r2SCAN+rVV10 gives US2Br2 (C2/m) a maximum spin moment within an atomic sphere of 1.95 μB.